Task: estimate the ωB97M-V//ωB97X-D3(BJ) result for the gas-phase dissociation MoCp2Me⁻ → MoCp2 + CH3⁻ (remark: not checked against measurements).
Answer: ΔE_diss(0 K) 2.39 eV

Task: estimate the ωB97M-V//ωB97X-D3(BJ) result for formation of the I⁺ fragment ion from gaseous CH3I⁺ by neutral loss of CH3 (remark: not checked against measurements).
Answer: ΔE_diss(0 K) 3.33 eV

Task: estimate the ωB97M-V//ωB97X-D3(BJ) result for the gas-phase dissociation GeMe(CF3)⁻ → Ge(CF3)⁻ + CH3 (remark: not checked against measurements).
Answer: ΔE_diss(0 K) 2.49 eV

Task: estimate the ωB97M-V//ωB97X-D3(BJ) result for the gas-phase dissociation Mo(iPr)F5⁺ (in loosely held pieces) → Mo(iPr)F4 + F⁺ (remark: not checked against measurements; DFT may falsely share the charge between the ion's pieces).
Answer: ΔE_diss(0 K) 12.98 eV

Q: What does ωB97M-V//ωB97X-D3(BJ) give for formation of the CF2⁻ product ion from gas-phase CH3CF2⁻ by CH3 loss (parent molecule: 1,1-difluoroethyl radical) (remark: not checked against measurements)?
A: The ΔE_diss(0 K) is 3.09 eV.

Q: What does ωB97M-V//ωB97X-D3(BJ) give for the gas-phase dissociation NiCpF⁻ → NiF + Cp⁻ (remark: not checked against measurements; the double hybrid and the other functionals disagree)?
A: The ΔE_diss(0 K) is 3.00 eV.

Q: What does ωB97M-V//ωB97X-D3(BJ) give for formation of the Pd(CO)2⁻ product ion from gas-phase Pd(CO)3⁻ by CO loss (remark: not checked against measurements)?
A: The ΔE_diss(0 K) is 0.88 eV.

Q: What does ωB97M-V//ωB97X-D3(BJ) give for gas-phase fragmentation of the RuBr(CO)4⁻ anion to Ru(CO)4⁻ and atomic bromine (remark: not checked against measurements)?
A: The ΔE_diss(0 K) is 3.39 eV.

Q: What does ωB97M-V//ωB97X-D3(BJ) give for the gas-phase dissociation Ru(C4H6)(CO)3⁺ → Ru(CO)3 + 1,3-C4H6⁺ (ligand: butadiene) (remark: not checked against measurements)?
A: The ΔE_diss(0 K) is 3.99 eV.

Task: estimate the ωB97M-V//ωB97X-D3(BJ) result for the gas-phase dissociation ZnMe(O2CH)⁺ → ZnMe⁺ + O2CH (remark: not checked against measurements).
Answer: ΔE_diss(0 K) 2.09 eV

Task: estimate the ωB97M-V//ωB97X-D3(BJ) result for gas-phase fragmentation of the MoHCl4⁻ anion to MoCl4⁻ and atomic hydrogen (remark: not checked against measurements).
Answer: ΔE_diss(0 K) 2.00 eV

Q: What does ωB97M-V//ωB97X-D3(BJ) give for the gas-phase dissociation AsCl2(SMe)⁻ → AsCl2 + SMe⁻ (remark: not checked against measurements)?
A: The ΔE_diss(0 K) is 2.27 eV.

Q: What does ωB97M-V//ωB97X-D3(BJ) give for the gas-phase dissociation MoOCl(NEt2)⁻ → MoCl(NEt2)⁻ + O (remark: not checked against measurements; a ground state's spin is unsure)?
A: The ΔE_diss(0 K) is 6.79 eV.

Task: estimate the ωB97M-V//ωB97X-D3(BJ) result for the gas-phase dissociation Ga(OEt)3⁺ → Ga(OEt)2⁺ + OEt (remark: not checked against measurements; a structure keeps a stray imaginary mode).
Answer: ΔE_diss(0 K) 1.56 eV

Q: What does ωB97M-V//ωB97X-D3(BJ) give for the gas-phase dissociation tBuCOOH⁺ → (CH3)2CC(O)OH⁺ (rearranged) + CH3 (parent molecule: pivalic acid) (remark: not checked against measurements)?
A: The ΔE_diss(0 K) is 0.54 eV.

Task: estimate the ωB97M-V//ωB97X-D3(BJ) result for the gas-phase dissociation Zr(MeCp)2⁻ → Zr(MeCp)⁻ + MeCp (remark: not checked against measurements; spin-contaminated).
Answer: ΔE_diss(0 K) 4.48 eV